Simulation summary

r2SCAN + one-dimensional multiphonon theory with HSE06 coupling gives N on O's site in hexagonal La2O3 [P-3m1] (net spin 1 μB at charge +2 and 0 μB at charge +1) (remark: one charge is never the lowest (negative U); the host also self-traps holes; from an extrapolated curve; such values missed their lab check badly, and real capture can be far faster) a hole capture cross-section σ_p at room temperature via direct multiphonon emission, defect charge q = +1 before capture of 3.1e-17 cm².

RPBE on rescaled r2SCAN geometries predicts that carbon trapped by the tungsten vacancy in WSi₂ (tungsten disilicide) [I4/mmm, #139] (C next to 5 Si) (remark: not checked against measurements) has an E_b of interstitial C to the vacancy (no ZPE, E_b > 0 for attraction) of 1.63 eV and an E_b(C–vacancy) for interstitial C (positive = bound, incl. r²SCAN ZPE) of 1.64 eV.

CCSD(T)//ωB97X-D3(BJ) predicts that the gas-phase protolysis Ni(CH2CHCH2)Cp + PH3 → Ni(PH2)Cp + CH3CHCH2 (remark: the same calculation in ωB97M-V missed its lab check on transition metals' reaction enthalpies; a large T1 diagnostic) has a heat of reaction ΔH at 298 K of 102.4 kJ/mol.

DFT (PBEsol) gives the band of the antisymmetric C-H stretch of CH3 bonded to Mo (one mode per cell) at the reacting site after the step O-MoCl4* + AlMe3 → O-MoMeCl3* + AlMe2Cl (earlier: MoCl5 binds at O-H and loses Cl as HCl) on α-cristobalite SiO₂(101) surface with 4.9 single silanol groups per nm² (1.6 nm² cell) (remark: not checked against measurements; the product may have lower forms) an infrared intensity per cell for polarization perpendicular to the surface of 0.0 km/mol.

r2SCAN ΔSCF on r2SCAN+rVV10 geometries predicts that an O atom (in HO3Ru; bonded to Ru) of reacted RuO4 (split into GeHO3Ru (with GeH from the slab, on Ge) and O (on Ge)) on Ge(100)-(2×1), with one H on each dimer atom (coverage 0.78 per nm²) (remark: not checked against measurements; other products may be lower; less sure, as electrons probably drifted into a level that the hole pulls down) has an O 1s BE shift (reference: O attached to Ru in RuO₄ vapor) of -4.22 eV and an electronic relaxation part of the oxygen 1s XPS shift, referenced to O attached to Ru in RuO₄ vapour of -3.43 eV.

DFT (LDA) gives tetragonal ZrO₂:La,V (P42/nmc, 9.38% La and 9.38% V relative to all cations) (stress-free, one quasi-random Zr26La3V3O64 cell) (remark: the same calculation in r2SCAN+rVV10 missed its lab check; the tetragonal cell is distorted, and is tetragonal only on average) an average low-frequency dielectric constant at constant strain of 33.6, a lowest principal static κ at fixed strain of 26.0, an intermediate principal low-frequency dielectric constant at constant strain, ionic plus electronic of 33.8 and a maximum principal value of the clamped static dielectric tensor (constant strain) of 41.1.

hybrid DFT (HSE06) gives Ga on Si's site next to interstitial Mn in diamond cubic Si [Fd-3m] (charge +1, spin 5/2, about C3v symmetry, nucleus: Si with 4 Si at 2.35 to 2.36 Å, 4.48 Å from the atom with the most spin, mean of 6 alike) a Voronoi spin population of the atom of 0.007 electrons, a N_s↑ − N_s↓ in the atom's PAW sphere of 0.001 electrons, an integrated p spin density inside the atomic PAW sphere of 0.001 electrons and a d-projected spin magnetization within the atom's PAW sphere of 0.001 electrons.

r2SCAN+rVV10//rev-vdW-DF2 predicts that the reaction Rh(MeCp)(chd)* + O* → Rh(cyclo[C(CH2)CHCHCHCH])(chd)* + OH* on Rh(100) (chd: 1,3-cyclohexadiene) (remark: the same calculation in rev-vdW-DF2 missed its lab check; an adsorbed state has a lower form, perhaps behind a barrier) has a ΔE‡ from the separately adsorbed reactants of 0.78 eV.

harmonic transition-state theory on RPBE//rev-vdW-DF2 predicts that the reaction N2H4* → 2 NH2* on Ru(0001) precovered with 1.3 chd per nm² (1.59 nm² cell, chd: 1,3-cyclohexadiene) (remark: the search may have missed a lower arrangement of the layer) has a log10 of the rate constant of the forward reaction in s⁻¹ at 200 °C of 10.0, a log10 of the rate constant of the forward reaction in s⁻¹ at 300 °C of 10.5, a log10 of the rate constant of the forward reaction in s⁻¹ at 400 °C of 11.0 and a common logarithm of the rate constant of the back reaction in s⁻¹ per site, at 300 °C and unit coverages of -4.8.

harmonic transition-state theory on optB88-vdW//rev-vdW-DF2 gives the reaction Si2Cl6* → 2 SiCl3* on Si-terminated CoSi2(111) precovered with 2.7 Me-amd per nm² (1.49 nm² cell, Me-amd: N,N'-dimethylacetamidinate) (remark: the same calculation in rev-vdW-DF2 missed its lab check on clean surfaces' barriers; the layer has a lower arrangement that the search missed; the barrier may be too low, as DFT didn't follow the whole path; may be too fast, as any rise to the separated fragments isn't counted) a log10 of the rate constant of the forward reaction in s⁻¹ at 200 °C of 7.8, a log10 of the rate constant of the forward reaction in s⁻¹ at 300 °C of 8.9, a log10 of the rate constant of the forward reaction in s⁻¹ at 400 °C of 9.7 and a log10(reaction probability per collision from the gas) at 300 °C, site blocking by the layer ignored of -1.2.

PBEsol on HSE06 geometries predicts that a B-on-Al substitution complexed with an Y-on-Al substitution (BAl–YAl) in w-aluminum nitride (charge +1, spin 1/2, about Cs symmetry, nucleus: Y with 5 N at 2.15 to 2.96 Å, part of the defect, 2.96 Å from the atom with the most spin) (remark: the isotropic part lacks core polarization) has an isotropic HFCC of ⁸⁹Y of 0.92 MHz and an Y-89 axial HFCC b (A∥ = a_iso + 2b) of -0.71 MHz.

PBEsol on HSE06 geometries predicts that a Li-on-Zn substitution complexed with a Zn-on-Ga antisite defect (LiZn–ZnGa) in InGaZnO₄ (IGZO) [P2/m, #10] (Ga and Zn ordered in rows, charge -1, spin 1/2, about C1 symmetry, nucleus: Zn with 5 O at 1.98 to 2.24 Å, part of the defect, 2.01 Å from the atom with the most spin) has a quadrupole coupling constant of ⁶⁷Zn of 5.82 MHz and a Voronoi spin population of the atom of 0.003 electrons.

DFT (r2SCAN) gives an O atom (bonded to 2 In and 1 Zn; 1.56 Å from the defect) at interstitial H (charge -1; as a hydroxyl; nearest metals Zn at 2.3 Å, Zn at 2.6 Å, In at 2.7 Å, In at 2.7 Å and In at 3.0 Å) in amorphous indium zinc oxide with an atomic In:Zn ratio of 5:1 (remark: such values missed their lab check; a learned potential made the glass; it may ionize in a larger cell; metals trap two of the electrons, and in HSE06 such forms are almost never as stable as charge +1; includes a lasting rearrangement of the glass; the sign means little, as η is near 1) a NQCC C_Q for ¹⁷O of 3.50 MHz and an EFG tensor asymmetry of 0.98.

PBEsol on r2SCAN geometries gives vacancy-mediated migration of Li in TiSi (titanium monosilicide) [Pnma, #62] (on Si's site, paired with a vacancy of Si, axes b < c < a) (remark: not checked against measurements) a solute–vacancy binding energy (positive = attractive) of -0.04 eV.

r2SCAN+rVV10 predicts that the band of the O-H stretch of OH bonded to Al (the lower in wavenumber of 2 such; one mode per cell) at the reacting site before the step O-H* + HfCl4 → O-HfCl3* + HCl on a-Al₂O₃ with 7.2 surface OH sites per nm² (1.1 nm² cell) (remark: not checked against measurements; one small patch, and a learned potential made the glass; other bonds also changed, which the equation doesn't show) has an infrared intensity per cell for polarization perpendicular to the surface of 27 km/mol.

LAK on r2SCAN geometries gives an O atom (bonded to 2 Ga and 1 Zn; 3.98 Å from the defect) at interstitial H (charge +1; as a hydroxyl; nearest metals Ga at 2.3 Å, Zn at 2.3 Å, Ga at 2.7 Å, Ga at 3.0 Å and Ga at 3.6 Å) in amorphous gallium zinc oxide with an atomic Ga:Zn ratio of 5:1 (remark: such values missed their lab check; a learned potential made the glass) a NQCC C_Q for ¹⁷O of 5.25 MHz.

PBE0-D3(BJ)//ωB97X-D3(BJ) predicts that the gas-phase ion-pair formation e⁻ + PdCl2(cod) → PdCl2⁻ + cod⁺ + e⁻ (cod: 1,5-cyclooctadiene) (remark: not checked against measurements) has a thermochemical threshold at 0 K of 7.12 eV.

DFT (r2SCAN) predicts that a Ga-on-As antisite defect complexed with a Ga-on-As antisite defect (GaAs–GaAs) in zinc-blende gallium arsenide [F4̄3m, #216] (charge -2) has a mean Bader charge on the 2 Ga atoms in the lower-valued of 2 groups at 1.8 Å from the defect centre of -0.03 e, a partial charge q from Bader analysis of one Ga atom 1.8 Å away from the defect center, the higher in signed value of 2 types there of 0.31 e, a q_Bader(Ga) averaged over 4 atoms 3.1 Å from the defect center of 0.44 e, a q_Bader(As) averaged over 2 atoms 3.5 Å from the defect center of -0.68 e, a q_Bader(Ga) averaged over 2 atoms 4.0 Å from the defect center of 0.46 e and a Bader partial charge q on one arsenic atom lying 4.5 Å from the defect center of -0.67 e.

ωB97M-V with measured sublimation enthalpies gives the reaction Pt(CH3)3Cp(g) + 23 O3(g) → Pt(s) + 8 CO2(g) + 23 O2(g) + 7 H2O(g) (remark: this method missed its lab check) a reaction enthalpy at 298 K of -95.35 eV.

rev-vdW-DF2 predicts that the dissociation of adsorbed MoCl₄ into adsorbed MoCl₃ and Cl on O-precovered Mo(321) (10.8 O atoms per nm²) (1.11 nm² cell) (remark: this method missed its lab check on clean surfaces' barriers; the layer rearranges into a higher form than its reference, and a lower one may exist) has a TS energy vs. gas-phase reactant of -3.18 eV and a difference in gas-referenced transition-state energy between the covered and clean surfaces (covered − clean) of 2.73 eV.

rev-vdW-DF2 predicts that the band of the antisymmetric Hf-O stretch of OH bonded to two Hf (mixed with the symmetric Hf-O stretch of OH bonded to two Hf; bend of OH bonded to two Hf; 4 modes per cell) on (001) facet of monoclinic HfO₂ hydroxylated to 7.6 bridging OH sites per nm² (1.1 nm² cell) (remark: such values missed their lab check in r2SCAN+rVV10; less sure, as it couples to atoms that were held) has an intensity-weighted centroid of the harmonic frequencies of 509 cm^-1.

r2SCAN+rVV10 on rev-vdW-DF2 geometries predicts that an ordered monolayer of the carboxylic acid C5H10O2 (R-COOH → RCOO* + ½ H2, R = butyl) on bare WC(0001), ending in W (4.55 molecules per nm², 1 per cell) (remark: not checked against measurements; a carboxylate has bent over, and binds through its carbon too) has a monolayer formation energy per molecule from the uncoated substrate and the vapor (negative values favorable) of -2.32 eV.

HSE06 on r2SCAN geometries predicts that a Ga atom (bonded to 4 O at 1.83 to 1.85 Å) in amorphous gallium zinc oxide with an atomic Ga:Zn ratio of 1:1 (defect-free, quenched sample 5) (remark: such values missed their lab check; a learned potential made the glass) has a C_Q(⁷¹Ga) of -11.6 MHz.

dielectric-dependent range-separated hybrid r2SCAN gives Mo-for-W substitution in a suspended 2H Janus WSSe monolayer (remark: a charge is only barely stable; such values missed their lab check) an acceptor level (-/0) above E_v of 2.75 eV, an acceptor level (-/0) below E_c of 0.01 eV and an ε(0/-1) vs. vacuum of -3.36 eV.